Calculated properties

- bare C54-TiSi2(001) slab, reaction Hf(NEtMe)4 → C12H31HfN4* + H* (by C-H scission, with further changes of bonds; Hf(NEtMe)4 = tetrakis(ethylmethylamido)hafnium), 1.57 nm² surface unit cell: rev-vdW-DF2//r2SCAN+rVV10 (remark: not checked against measurements; other bonds change too; the slab has a lower form) ΔE_rxn (separated reactants → adsorbed products) -2.22 eV
- C6* (chain) → CCCC* + C2* on Al/Sc-terminated Al3Sc(111), chain-C6: a chain of bare carbon atoms: RPBE//rev-vdW-DF2 (remark: not checked against measurements; the surface itself rearranges) reaction energy for separately adsorbed reactants and products 0.22 eV
- reaction Mo(N(CH3)2)2* + H* → Mo(N(CH3)2)* + HN(CH3)2* on Mo(110): optB88-vdW//rev-vdW-DF2 (remark: this method puts whole depositions too far uphill) reaction energy for separately adsorbed reactants and products 1.30 eV
- OH-passivated 4H-SiC(0001) (one Si–OH bond per topmost Si), reaction Ru(tmm)(CO)3 → Ru(tmm)(CO)2* + CO (Ru(tmm)(CO)3 = tricarbonyl(trimethylenemethane)ruthenium), 0.98 nm² surface unit cell: r2SCAN+rVV10 (remark: not checked against measurements; on the hexagonally stacked one of this polytype's two terraces) reaction energy including product desorption, relative to the separated reactants 1.14 eV
- SiO_ads → O_ads + Si_ads on tetragonal-phase WSi2(112), Si-terminated: r2SCAN+rVV10//rev-vdW-DF2 (remark: not checked against measurements; the surface itself rearranges) reaction energy for separately adsorbed reactants and products -0.07 eV
- N2(ads) → 2 N(ads) on Ru(0001) covered with 5.9 NH nm⁻², 1.02 nm² surface supercell: r2SCAN+rVV10//rev-vdW-DF2 (remark: not checked against measurements) reaction energy for separately adsorbed reactants and products -0.63 eV
- W(110) surface reaction step Al(CH3)2(s) + WO2Cl2(s) → Al(CH3)2Cl(s) + WO2Cl(s), with (s) denoting an adsorbed surface species: RPBE//rev-vdW-DF2 (remark: this method puts whole depositions too far uphill; a pose with a barely broken bond is lower) reaction energy for separately adsorbed reactants and products -0.48 eV
- bare Si(001)-2×1 surface, reaction PH3(g) → PH2* + H* (dissociative adsorption; PH2 goes to the Si atom and H to the Ge atom) at neighbouring atoms of two dimers in one row (bare Si and bare Ge), surface cell area 2.36 nm²: RPBE//r2SCAN+rVV10 (remark: not checked against measurements; a state with two lone dangling bonds may have a lower, spin-polarized form) ΔE_rxn from the separated reactants to the product -0.94 eV
- elementary step SiH3SiH* → SiH3* + SiH* on Si-terminated PtSi(011) (b < a < c setting): optB88-vdW//rev-vdW-DF2 (remark: not checked against measurements) reaction energy for separately adsorbed reactants and products -0.45 eV
- SiI2N(C(CH3)(NCH3))(CH3)_ad → Me-amd_ad + SiI2_ad at the Si-terminated (011) surface of MnP-structured RhSi (b < a < c), Me-amd: N,N'-dimethylacetamidinate: rev-vdW-DF2 (remark: not checked against measurements) reaction energy for separately adsorbed reactants and products -0.25 eV
- the reaction AlH(N(CH3)2)* → Al(N(CH3)2)* + H* on Al/Ir-terminated IrAl(110): RPBE//rev-vdW-DF2 (remark: this method puts whole depositions too far uphill; a bond is so stretched that an adsorbate may be little more than its pieces) reaction energy for separately adsorbed reactants and products -0.11 eV
- a-Si3N4 with 4.3 NH2/nm² and 4.3 NH/nm², reaction [CH3O3S]* + MoO2Cl2 → Cl* + [CH3O3S]MoO2Cl at a full inhibitor layer of methanesulfonic acid (bound by MeSO3H + NH2* → CH3SO3* + NH3; 3.4 per nm²), 1.16 nm² surface unit cell: HSE06-D3(BJ)//r2SCAN+rVV10 (remark: not checked against measurements; its edge-sharing tetrahedra may be unusually reactive; one patch of a glass that a learned potential made; the slab has a lower form) ΔE_rxn (separated reactants → adsorbed products) -0.18 eV, reaction energy including product desorption, relative to the separated reactants 0.86 eV
- H-free amorphous silicon oxycarbide with 9 at.% C (Si42C10O64 model), reaction Si-O + H2O → Si-OH + H-O of one molecule with one Si-O bond, single typical site: bond length 1.63 Å, Si under attack with 4 O neighbors, departing O with 2 Si neighbors and a bond angle of 134°: r2SCAN+rVV10 (remark: this method missed its lab check on reaction energies; the glass is a bond-switching model; the attacked bond doesn't fully break) ΔE_rxn (vs. free molecule + empty glass, negative = favourable) 0.55 eV
- hydroxylated monoclinic ZrO2(001) with 7.5×10¹⁴ cm⁻² bridging OH groups, reaction O-H* + O-Hf(NMe2)3* → (O)2Hf(NMe2)2* + HNMe2 (later ligand exchange; following O-H* + Hf(NMe2)4 → O-Hf(NMe2)3* + HNMe2; the grafted Hf is bonded to two O and one OH of the surface), surface cell area 1.07 nm²: rev-vdW-DF2//r2SCAN+rVV10 (remark: not checked against measurements; other bonds change too) ΔE_rxn (separated products) 0.61 eV, reaction energy, final state = products on the surface before desorption -0.29 eV, energy required to desorb the gaseous product 0.90 eV
- the reaction CHCO* → CHC* + O* on Pt(111): optB88-vdW//rev-vdW-DF2 (remark: not checked against measurements) reaction energy for separately adsorbed reactants and products 1.70 eV
- CH(a) → C(a) + H(a) step on a TaSi2(10-12) slab with Si termination: optB88-vdW//rev-vdW-DF2 (remark: not checked against measurements; the surface itself rearranges) reaction energy for separately adsorbed reactants and products 0.79 eV